Computed values

At the OFR2 level, the (100) surface of NiSn2 (space group Pnma) (10.1 Å film) shows a density of states within about 0.2 eV of the Fermi level of 0.628 states/eV per atom. According to DFT (LDA), MgSe2 (space group C2/m) has a volume of 24 Å³/atom. According to DFT-r2SCAN, a neutral Ni antisite on the Mg site (Ni(Mg)) in MgHfNi4 (space group F-43m) (24-atom cell) has a mean outward shift of the defect site's first shell of neighbours of -0.038 Å and a largest shift of a host atom of 0.164 Å. According to DFT-HSE06, a neutral Zn-on-La antisite (site 1 of 2) in La3Ag3Zn8 (space group C2/m) (28-atom cell) has a density of states within about 0.4 eV of the Fermi level of 0.411 states/eV per atom. According to SevenNet-l3i5 (machine-learned potential), an Ir atom occupying a Co lattice site (Ir(Co)) (12-fold site) in Co2Al5 (space group P6_3/mmc) (1 in 8) has a substitution energy of -1.1 eV. According to r²SCAN+SOC, Ag substituting for Sr in antiperovskite Sr3SnO (space group Pm-3m) (1 in 24) (remark: doubtful: it includes the strain energy of another functional's geometry) has a substitution energy of 1.8 eV. According to DFT-r2SCAN, a Pt atom occupying a Ni lattice site (Pt(Ni)) in nickel monoaluminide (NiAl) (space group I4_1/amd) (1 in 18) has a lattice constant a of 3.485 Å, a lattice constant c of 7.931 Å, a mean distance from the doped site to its 12 nearest neighbours of 2.628 Å and a change in volume per atom of 1.373 %. According to MACE-MPA-0 (machine-learned potential), a neutral Sb vacancy defect (v(Sb)) (site 6 of 6) in ordered Ga0.5Al0.5As0.25Sb0.75 (space group Pm) (32-atom cell, from the pure elements) has a formation energy of 2.4 eV.